DFT results

Crystal & Space group & Case & Functional & Remark & Result \\
\hline
KSrTbWO6 & F-43m & - & HSE06 & 4f levels left out & computed least direct gap 3.99 eV; computed band gap with spin-orbit coupling 3.85 eV \\
In2SiS & I-42d & - & HSE06+D3 & - & formation energy -0.18 eV/atom \\
AgIn2SbTe2 & I-4m2 & (001) surface plane & r²SCAN+rVV10 & - & ionization energy 5.06 eV \\
YGa7(BF4)8 & I-42m & - & HSE06 & - & computed band gap 1.54 eV \\
ZnWN2 & P6_3/mmc & neutral point defect Vac_Zn, Zn-rich & r2SCAN & - & formation energy -1.07 eV \\
HfCoGe2 & P4/nmm & dilute Sb solute & r2SCAN & - & heat of solution of Sb 0.26 eV; heat of solution of Sb at saturation 0.45 eV; change of volume by one atom of Sb 7.2 Å³; excess of the heat at saturation over that from the element 0.19 eV \\
SrBi2O4 & C2/m & - & r²SCAN+rVV10 & - & exfoliation energy 21.7 meV/Å² \\
BiInO4 & P2/c & - & HSE06 with spin-orbit coupling & - & excess of the least direct gap over the band gap by HSE06 with spin-orbit coupling 0.00 eV; narrowing of HSE06's band gap by spin-orbit coupling -0.04 eV \\
PbBi2Po2S2 & R-3m & - & r²SCAN+rVV10 & - & volume 31.1 Å³/atom \\
TmBiO3 & R3c & - & r2SCAN & - & formation energy -2.61 eV/atom \\
Pd4AlSb & Pnma & (001) surface plane & r2SCAN & - & work function 4.67 eV \\
Sc5TiN4 & C2/m & - & r2SCAN & - & computed band gap 0.00 eV \\